Compound, Space group, Case, Theory, Remark, Result
cubic Cr4InCuS8, F-43m, "(110) face, top layer S, then CrS and CuInCr2S4", r2SCAN, -, empty surface states below conduction bottom 0.36 eV; tensile surface stress averaged over directions 0.1 N/m
monoclinic C10H12MnN2O6, C2/c, "(100) face, top layer a half-occupied layer of H, then H, from the bulk band edges", r2SCAN+rVV10, -, ionization potential 4.15 eV
(In0.75Gd0.25)2O3, Ia-3, randomly mixed alloy, r2SCAN, -, mean sizes of spin moments in atomic spheres (Gd) 6.83 μB
CrAsO4, Pnma, "(110) surface, ending in O (out of 3 O) over 2 O (out of 3 O) and O, from the bulk band edges", HSE06, -, ionization potential 8.54 eV
chalcopyrite GaInP2, -, "(101) face, top layer a half-occupied layer of P, then In, from the bulk band edges", HSE06, -, electron affinity 3.29 eV
Mg4Ag2In5, P2/m, "(001) surface, ending in In over MgIn", r2SCAN, -, work function 4.10 eV
cubic quadruple perovskite Mn7SrO12, -, "(110) face, top layer 2 O, then O and, on the other side, top layer 2 O, then Mn4O2", r2SCAN, -, mean surface energy 1.18 J/m²; mean tensile surface stress averaged over directions 3.0 N/m
monoclinic Na2Ge3P3, C2/m, "C at the P position (CP), most favourable growth environment for this defect, position 4i, (x, y, z) = (0.37, 0, 0.44)", r2SCAN with HSE06 band edges, further charges may be stable, formation energy with Fermi level at valence band top (charge -1) 2.93 eV
monoclinic indium gallium zinc oxide (InGaZnO4), P2/m, "complex of H in an interstitial position and a Ga vacancy (H_{i}–V_{Ga}), modeled as an ordered alloy", r2SCAN, v_Ga can rearrange into a lower defect, binding energy (positive if they attract) (v_Ga(-3) + H_i(+1) → v_Ga–H_i(-2)) 2.72 eV
β-carborundum, -, C vacancy (VC), HSE06, -, net spin moment (charge +2) 0 μB; net spin moment (charge +1) 1 μB; net spin moment (charge 0) 0 μB
W3Te2Se4, P-6m2, F on Te's site, DD-RSH-CAM, -, transition level above valence band (+1/0) 1.08 eV; transition level below conduction band (+1/0) 0.05 eV
trigonal Nb6Mg3O11, P-3m1, "(01-11) face, top layer a half-occupied layer of Mg, then Nb, from the bulk band edges", r2SCAN, -, electron affinity 2.30 eV